First-principles data

AM05 run on 2H delafossite CuInO₂, under uniaxial strain of +2% in the [0001] direction finished: total energy per atom referenced to zero strain = 3.787 meV atom⁻¹
WC run on GeSiO₄ (I4̄), under biaxial strain of -1% in the (001) plane finished: total energy per atom referenced to zero strain = 0.347 meV atom⁻¹, average in-plane stress (tensile positive) = -0.332 GPa
MACE-MPA-0 (machine-learned potential) run on CdZn5O6 (P3m1), -1% biaxial strain in the (0001) plane finished: total energy per atom referenced to zero strain = 1.497 meV atom⁻¹, average in-plane stress (tensile positive) = -1.854 GPa
Stillinger-Weber (force field) run on CdZn₃S₃Se (R3m), under uniaxial strain of -0.5% in the [0001] direction finished: total energy per atom referenced to zero strain = 0.186 meV atom⁻¹, tension-positive uniaxial stress = -0.549 GPa
DFT (PBE) run on CsRbO (F4̄3m), under biaxial strain of -1.5% in the (001) plane, other dimensions fixed finished: total energy per atom referenced to zero strain = 2.595 meV atom⁻¹, average in-plane stress (tensile positive) = -0.973 GPa
PET-OMat-S (machine-learned potential) run on SnBi₂Se₂S (Imm2), under uniaxial strain of +0.5% in the [010] direction finished: total energy per atom referenced to zero strain = 0.266 meV atom⁻¹, tension-positive uniaxial stress = 0.617 GPa
DFT (PBEsol) run on HfTiO₄ (P2₁), under uniaxial strain of +1% in the [001] direction finished: total energy per atom referenced to zero strain = 0.633 meV atom⁻¹, tension-positive uniaxial stress = 2.309 GPa
PBE+D3(BJ) run on cubic SrF₂ (Fm3̄m), under biaxial strain of -1.2% in the (110) plane finished: total energy per atom referenced to zero strain = 1.792 meV atom⁻¹, average in-plane stress (tensile positive) = -1.458 GPa
PET-OMat-S (machine-learned potential) run on L10 PtZn (P4/mmm), under biaxial strain of -2% in the (001) plane finished: total energy per atom referenced to zero strain = 6.809 meV atom⁻¹, average in-plane stress (tensile positive) = -3.812 GPa
SevenNet-l3i5 (machine-learned potential) run on Sr₂RuSnO₆ (C2/m), under uniaxial strain of +1% in the [100] direction finished: total energy per atom referenced to zero strain = 0.616 meV atom⁻¹, tension-positive uniaxial stress = 1.502 GPa
rVV10 run on Co₂Au₃In₃ (P3m1), under uniaxial strain of -3% in the [0001] direction (remark: doubtful) finished: total energy per atom referenced to zero strain = 1.672 meV atom⁻¹
DFT (PBEsol) run on GaAl3N4 (P-43m), -2% biaxial strain in the (001) plane finished: total energy per atom referenced to zero strain = 7.716 meV atom⁻¹, average in-plane stress (tensile positive) = -5.873 GPa